Simulation summary

Sn2IrRhBa (I-4m2, no. 119) was studied in GGA-PBEsol, where its elastic constant C33 equals 94.53 GPa, its elastic constant C44 equals 44.96 GPa, its Drude plasma energy (mean over directions) equals 3.412 eV, its Drude plasma energy (in the basal plane) equals 2.891 eV, its Drude plasma energy (along c) equals 4.268 eV and its resistivity times mean free path, ρλ (mean over directions) equals 24.98 10⁻¹⁶ Ω m².
Zn2RuY3 (P4/mmm, no. 123) was studied in GGA-PBEsol, where its elastic constant C33 equals 106.7 GPa, its elastic constant C44 equals 43.65 GPa, its Drude plasma energy (mean over directions) equals 4.423 eV, its Drude plasma energy (in the basal plane) equals 4.678 eV, its Drude plasma energy (along c) equals 3.865 eV and its resistivity times mean free path, ρλ (mean over directions) equals 11.40 10⁻¹⁶ Ω m².
MgSb2 (I4122) was studied in HSE12s, where its elastic constant C33 equals 62.86 GPa, its elastic constant C44 equals 20.59 GPa, its highest zone-centre vibration of the computed cell equals 246.9 cm⁻¹ and its Poisson's ratio (Hill average) equals 0.293.
Within LDA, SrSe (P63/mmc) is found to have an elastic constant C33 of 106.8 GPa, an elastic constant C44 of 32.61 GPa, a Poisson's ratio (Hill average) of 0.256, a longitudinal speed of sound in a polycrystal of 4.281 km/s, a transverse speed of sound in a polycrystal of 2.452 km/s and an elastic Debye temperature of 263.1 K.